DFT results

Calculations on rhombohedral NbTaLi2O6 [R3] with PET-OMat-S+D3(BJ) (machine-learned potential) yield a mixing energy relative to LiNbO3 and LiTaO3 in the R3c structure of 2.590 meV per atom.